crystal, space group, case, method, remark, result
4.9 nm⁻² single-silanol α-cristobalite SiO2(101) modified by 1.2 nm⁻² HF, -, "recoil ejection of H2O from the surface, kick to the intact H2O along the outward normal, no covalent anchoring, H sitting 0.12 Å lower than the highest atom, cell area 1.63 nm², 0 K", r2SCAN molecular dynamics, "not checked against measurements; may be off, as the trajectory didn't conserve energy well; the threshold for a recoil of one of its atoms alone could be quite different", recoil energy at the ejection threshold 0.830 eV; minimum recoil energy for ejection over the removal energy at frozen geometry 0.96
wurtzite BeO, -, "Ag_{i} defect, ground-state configuration along the migration path", HSE06, a rival form or path lies close; not checked against measurements, defect relaxation volume for q = 0 24.5 Å³
beta-Ga2O3, C2/m, "Li on Ga's site next to Si on Ga's site, charge +1, spin 1, on the Ga site with 4 O at a mean 1.84 Å and the Ga site with 4 O at a mean 1.84 Å, about C1 symmetry, nucleus: O with 3 Ga at 1.85 to 2.00 Å, 4.93 Å from the atom with the most spin", PBEsol on HSE06 geometries, -, isotropic part of the ¹⁷O hyperfine tensor -11.9 MHz; uniaxial hyperfine constant b of the oxygen-17 nucleus (A∥ = a + 2b) -15.4 MHz; ¹⁷O NQCC 2.37 MHz; Voronoi spin population of the atom 0.191 electrons
Mo, "Im-3m, cubic", "cleavage along a (100) plane doped with Al at Mo sites, aluminum sheet concentration 2.52/nm², equivalent to 1 in every 4 primitive planar cells, neutral supercell, split at an interlayer distance of 1.58 Å", r2SCAN+rVV10 on r2SCAN geometries, the same calculation in r2SCAN missed its lab check; r2SCAN probably overstates the clean faces' magnetism, "change in relaxed cleavage energy per aluminum atom (energy of segregation from the crystal to the cleaved surface, negative means embrittlement) -1.32 eV; relative shift of the relaxed separation work from the pure-crystal value -7.1 %"
hydroxylated alpha-Al2O3 (0001) carrying 15.3 × 10¹⁴ bridging OH/cm², -, "band of the antisymmetric C-H stretch of CH3 bonded to Si (4 modes per cell) at the reacting site before the step O-H* + O-SiMe2(NMe2)* → (O)2SiMe2* + HNMe2 (earlier: SiMe2(NMe2)2 binds at O-H and loses NMe2 as HNMe2), cell area 1.4 nm²", PBEsol, "not checked against measurements; rough, from few k-points", "infrared intensity per cell, sum of the two in-plane polarizations 27 km/mol"
TaI5* dissociation to TaI4* + I* on the (10-12) face of Si-terminated TaSi2 carrying 6.5 CH3 per nm², -, surface cell area 1.53 nm², rev-vdW-DF2, this method missed its lab check on clean surfaces' barriers; the surface itself rearranges; the clean surface was searched harder than the layer; it binds differently on the clean surface; the clean surface's value is doubtful, "ΔE_a,app (covered − clean), with gas-phase reference states 2.04 eV"
HfSiO4, I41/amd, "P on Si's site next to Si on Hf's site, charge 0, spin 1/2, about C1 symmetry, nucleus: Hf with 8 O at 2.11 to 2.26 Å, 6.21 Å from the atom with the most spin", r2SCAN on HSE06 geometries, the isotropic part lacks core polarization, isotropic hyperfine coupling constant of ¹⁷⁷Hf 2.45 MHz; ¹⁷⁷Hf dipolar HFC A_dip (A∥ = A_iso + 2A_dip) 0.12 MHz
HfO2 on In-terminated InP(001), -, "O atom (bonded to 1 H at 0.97 Å, 2 In at 2.30 to 2.32 Å and 1 Hf at 2.50 Å; bonded to the added H; 0.3 Å into the amorphous HfO2 from the interface) at interstitial H (charge +1; at the interface) in a stack", HSE06, one small model of the interface, ground-state intrinsic atomic orbital (IAO) charge on the oxygen atom -0.77 e
wurtzite GaN containing 33.3 at.% lutetium relative to total cations, -, "(0001) growth plane, +2% biaxial strain, disorder represented by a single quasi-random Ga32Lu16N48 supercell", LDA, the same calculation in r2SCAN+rVV10 missed its lab check, ion-clamped dielectric constant perpendicular to c 6.34; optical dielectric constant along the c-axis 6.49
HfB2, "P6/mmm, hexagonal", "AlB2-type phase, under pure shear stress on (10-10) along [-12-10]", r²SCAN, -, strain energy at 19.9% shear strain 296.2 meV per atom; strain energy at 21% shear strain 321.5 meV per atom; strain energy at 21.9% shear strain 341.2 meV per atom; strain energy at 22.8% shear strain 358.6 meV per atom; strain energy at 24.5% shear strain 389.3 meV per atom
an O vacancy near the interface of Al2O3 on As-terminated In0.5Ga0.5As(001), -, "5.2 Å into the amorphous Al2O3 from interface 1, the upper As-terminated (001) face of In0.5Ga0.5As against Al2O3", HISS, one site in one model; one charge is only metastable; the glass itself may hold the carrier; the same calculation in HSE06 missed its lab check, "E(+1/0) − E_V, with E_V of In0.5Ga0.5As 1.03 eV"
h-BN, "P6_3/mmc, hexagonal", "Be_{B}–V_{N} complex, at the measured lattice, charge +1, spin 1/2, about Cs symmetry, nucleus: B with 3 N at 1.43 to 1.48 Å, 2.38 Å from the atom with the most spin, mean of 2 alike", PBEsol on HSE06 geometries, this charge is never the stable one, isotropic ¹¹B hyperfine coupling constant 9.88 MHz; A_dip(¹¹B) (A∥ = A_iso + 2A_dip) 1.50 MHz; ¹¹B quadrupolar coupling constant C_Q 3.29 MHz; Voronoi spin population of the atom 0.011 electrons